DFT (r2SCAN) run on NbFe4Ga (F-43m, cubic) finished: lightness (L*) = 80, CIELAB a* (+ red, − green) = -3, yellowness (b*) = 3, chroma C* = 4